Simulation summary

According to DFT (PBEsol), Ti5Cr3N8 [P4mm] has a bulk modulus K of 283 GPa.